Computed values

singly charged C5H12NO2S cation in the aqueous phase, singlet, protonated at amine N and carboxyl O; ligand, in any protonation state: L-methioninate
functional: B3LYP-D4/C-PCM with 12 explicit outer waters
mean number of hydrogen bonds donated to the outer waters: 3
mean number of hydrogen bonds accepted from the outer waters: 2

H3P2O7⁻ in water, singlet, protonated at phosphoryl O ×3; ligand, in any protonation state: pyrophosphate
functional: B3LYP-D4/C-PCM with 12 explicit outer waters
remark: a species often fell apart among outer waters
mean number of hydrogen bonds donated to the outer waters: 3
mean number of hydrogen bonds accepted from the outer waters: 8.3

HS2O3⁻ in water, singlet, protonated at S; ligand, in any protonation state: thiosulfate
functional: B3LYP-D4/C-PCM with 12 explicit outer waters
remark: a structure keeps a stray imaginary mode
mean number of hydrogen bonds donated to the outer waters: 0.7
mean number of hydrogen bonds accepted from the outer waters: 5.7

aqueous Br⁻, singlet
functional: B3LYP-D4/C-PCM with 12 explicit outer waters
mean number of hydrogen bonds donated to the outer waters: 0.0
mean number of hydrogen bonds accepted from the outer waters: 4.3

C7H4O3²⁻ dissolved in water, singlet; ligand, in any protonation state: salicylate
functional: B3LYP-D4/C-PCM with 12 explicit outer waters
mean number of hydrogen bonds donated to the outer waters: 0.0
mean number of hydrogen bonds accepted from the outer waters: 7.3

HSO3⁻ in water, singlet, protonated at O; ligand, in any protonation state: sulfite
functional: B3LYP-D4/C-PCM with 12 explicit outer waters
mean number of hydrogen bonds donated to the outer waters: 1
mean number of hydrogen bonds accepted from the outer waters: 6

C3H7NO2 in water, singlet, protonated at amine N; ligand, in any protonation state: β-alaninate
functional: B3LYP-D4/C-PCM with 12 explicit outer waters
mean number of hydrogen bonds donated to the outer waters: 1.7
mean number of hydrogen bonds accepted from the outer waters: 4.7

C3H4O3²⁻ dissolved in water, singlet; ligand, in any protonation state: L-lactate
functional: B3LYP-D4/C-PCM with 12 explicit outer waters
mean number of hydrogen bonds donated to the outer waters: 0.0
mean number of hydrogen bonds accepted from the outer waters: 7